Computed values

Formula  System  Method  Remark  Result
gaseous Co(O)H2  name: dihydridooxocobalt  r²SCAN-D4//ωB97X-D3(BJ)  not checked against measurements; a species has a lower, rearranged form; a ground state's spin is unsure; the neutral has a lower form  adiabatic electron affinity 2.34 eV
gaseous BMe(NMe2)  name: (dimethylamido)(methyl)boron  B2GP-PLYP-D3(BJ)//ωB97X-D3(BJ)  not checked against measurements; more diffuse functions might bind the anion more; the ion is at best metastable  adiabatic electron affinity -0.20 eV; anion vertical detachment energy 0.01 eV
gaseous ZrCpH  name: (cyclopentadienyl)hydridozirconium  CCSD(T)//ωB97X-D3(BJ)  not checked against measurements; a ground state's spin is unsure  adiabatic electron affinity 0.55 eV; anion vertical detachment energy 0.54 eV
gaseous C2F5I  name: pentafluoroiodoethane  CCSD(T)//ωB97X-D3(BJ)  not checked against measurements  adiabatic electron affinity 1.33 eV
gaseous SeO3  name: selenium trioxide  PBE0-D3(BJ)//ωB97X-D3(BJ)  this method's mean absolute error is over its lab check's limit  adiabatic electron affinity 3.34 eV
gaseous GeH3(OiPr)  name: isopropoxygermane  PBE0-D3(BJ)//ωB97X-D3(BJ)  not checked against measurements; the ion is at best metastable  adiabatic electron affinity -0.54 eV; anion vertical detachment energy 1.26 eV
gaseous ZrCpBr  name: bromo(cyclopentadienyl)zirconium  B2GP-PLYP-D3(BJ)//ωB97X-D3(BJ)  not checked against measurements; a ground state's spin is unsure  adiabatic electron affinity 0.77 eV; anion vertical detachment energy 0.81 eV
gaseous HfCp(OMe)3  name: (cyclopentadienyl)trimethoxohafnium  PBE0-D3(BJ)//ωB97X-D3(BJ)  not checked against measurements; the ion is at best metastable  adiabatic electron affinity -0.80 eV; anion vertical detachment energy 0.78 eV
gaseous [AlMe2Cl]2  name: chlorodimethylaluminium dimer  PBE0-D3(BJ)//ωB97X-D3(BJ)  not checked against measurements  adiabatic electron affinity (the anion is rearranged) 0.65 eV; anion vertical detachment energy (the anion is rearranged) 3.27 eV
gaseous AlMe2(CH2Ph)  name: (benzyl)dimethylaluminium  r²SCAN-D4//ωB97X-D3(BJ)  not checked against measurements  adiabatic electron affinity 0.38 eV; anion vertical detachment energy 1.09 eV
gaseous Si(nPr)F2  name: difluoro(propyl)silicon  ωB97M-V//ωB97X-D3(BJ)  -  adiabatic electron affinity 1.76 eV
gaseous C6H6N (SMILES [NH]c1ccccc1)  -  ωB97M-V//ωB97X-D3(BJ)  not checked against measurements  adiabatic electron affinity 1.56 eV